HISS predicts that the (001) surface of CaPbO3 (Pnma) (5.7 Å film) (remark: doubtful: it includes the strain energy of another functional's geometry) has a surface energy γ of 1.02 J/m².
r2SCAN meta-GGA gives a neutral Zn antisite on the S site in Cd3STe3Zn (Amm2, #38) (32-atom cell, from the pure elements) a formation enthalpy of 3.32 eV.